DFT results

When an interstitial O atom (O_i) in wurtzite AlN (q = -2) is calculated with HSE06 (partly with r2SCAN force constants) + T-matrix (remark: not checked against measurements; the defect's scattering is probably a little low; a charged defect's resonance can depend on the cell's size), the lowest resonant phonon-scattering frequency (sharp or broad, from the scattering phase shifts) is 4.9 THz.